α-PbO, O_i defect | r2SCAN+rVV10 with HSE06 band edges (remark: further charges may be stable) | (0/2-) thermodynamic transition level above the valence band edge 1.31 eV | (0/2-) thermodynamic transition level below the conduction band edge 0.58 eV